| crystal | symmetry | functional | result |
|---|---|---|---|
| Cu2F8Pd | C2/m | r2SCAN+U+rVV10 | largest sphere-integrated spin magnetic moment 0.77 μB |
| Sm2Ru2O7 | Fd-3m | DFT (r2SCAN) | G 90.8 GPa; Young's modulus 237 GPa; Poisson's ratio (μ) 0.31; theoretical density 7.50 g/cm3; B 206 GPa; AU 0.00 |